First-principles data

[r2SCAN] Yb2Si5N8 (space group Pmn2_1, orthorhombic): formation energy = -1.35 eV/atom